Computed values

compound	space group	case	functional	remark	energy of substitution [eV]
VPt3S8	P-3m1	Fe substituting for Pt (site 1 of 2), 1 in 9	rVV10	-	0.25
trigonal ordered W₀.₇₅Mo₀.₂₅SSe₀.₅Te₀.₅	P3m1	Cl atom occupying a S lattice site (site 4 of 4), sublattice concentration 1/16	r²SCAN+D3(BJ)-ATM	doubtful: it includes the strain energy of another functional's geometry	1.44
wolframite-type MgWO4	P2/c	Ir substituting for W, 1 in 8	BLYP	doubtful: it includes the strain energy of another functional's geometry	7.38
tetragonal ordered Ga₀.₄Al₀.₆P	I-4m2	S atom occupying a P lattice site (site 1 of 3), sublattice concentration 1/25	r²SCAN+rVV10	doubtful	0.20
rhombohedral Ce₃AlC	R-3m	Ga atom occupying an Al lattice site, sublattice concentration 1/7	PET-OMat-S (machine-learned potential)	-	-0.29
hexagonal GaTe	P63/mmc	Rh substituting for Te, 1 in 16	r²SCAN+D3(BJ)-ATM+SOC	doubtful: it includes the strain energy of another functional's geometry	2.42
monoclinic digallium tetraiodide	C2/m	Ge atom occupying a Ga lattice site, sublattice concentration 1/8	HSE06+D3(BJ)	doubtful	1.75
orthorhombic TaIr	Pmma	Hf atom occupying a Ta lattice site (site 1 of 2), sublattice concentration 1/12	r2SCAN meta-GGA	-	-0.33